compound & case & functional & remark & energy of the final state relative to the neutral dangling bond alone, H2 in the gas and a hole at the valence edge of 4H-SiC [eV] \\
\hline
C3≡Si• dangling bond near the Al$_2$O$_3$/4H-SiC(0001) interface & 0.9 Å into the 4H-SiC from interface 1, the Si face, (0001), of 4H-SiC against Al2O3, total charge +1, reaction: Si-H + H on an anion → bare Si + H2 & HSE & one path at one site in one model; the end was held apart, and is no minimum; the H2 is bound to the site; this method missed its lab check & -1.48 \\
C dangling bond (backed by three Si, a C adatom over a second-layer C) near the interface of nitrided SiO2 on the polar faces of 4H-SiC & 0.5 Å into the amorphous SiO2 from interface 1, the Si face, (0001), of 4H-SiC against nitrided SiO2, total charge +1, reaction: C-H + H on an anion → bare C + H2 & HSE & one path at one site in one model; the bonds that change differ from those named; an end point may not be fully relaxed; this method missed its lab check & -2.54 \\